Calculations on Al on Si's site near the interface of SiO2 on the polar faces of 4H-SiC (1.4 Å into the 4H-SiC from interface 2, the C face, (000-1), of 4H-SiC against SiO2, at a site bonded to 4 C) with HSE06 (remark: one site in one model; shallow levels aren't counted) yield a stable charge with the Fermi level at the VBM of 4H-SiC of 0.00 e and a stable charge with the Fermi level at the CBM of 4H-SiC of -1 e.